Computed values

## hydroxylated monoclinic ZrO₂(-111), with 4.5 bridging OH per nm², after replacing 4.5 OH per nm² by Cl, reaction OH(surface) + HCl(g) → Cl(surface) + H2O(g), lateral cell area of 1.33 nm²
RPBE//r2SCAN+rVV10 results
remark: not checked against measurements
mean ΔE_rxn from zero up to this coverage: -0.26 eV
average reaction energy from 3.0 per nm² to this coverage: -0.02 eV